Simulation summary

At the r²SCAN on HSE06 geometries level, a Sc–Y defect pair (Sc_Zr–Y_Zr) in monoclinic zirconium oxide (charge -1, spin 1/2, about C1 symmetry, nucleus: Zr with 7 O at 2.06 to 2.19 Å, 2.18 Å from the atom with the most spin) (remark: this charge is never the stable one; the isotropic part lacks core polarization; in a test radical the isotropic part was over 25% off the all-electron value) shows a ⁹¹Zr anisotropic hyperfine coupling constant b (A∥ = a + 2b) of 0.53 MHz. At the DD-PBE0 on HSE06 geometries level, a Mg–vacancy defect pair (Mg_Hf–V_O) in ordered Hf0.5Zr0.5O2 [No. 7] (polar orthorhombic phase, Hf and Zr in alternate (001) planes, charge -1, spin 1/2, on the O site with 2 Hf and 1 Zr at a mean 2.11 Å, about C1 symmetry, nucleus: Zr with 7 O at 2.04 to 2.28 Å, 3.54 Å from the atom with the most spin) (remark: the isotropic part lacks core polarization) shows a ⁹¹Zr anisotropic hyperfine coupling constant b (A∥ = a + 2b) of -0.62 MHz.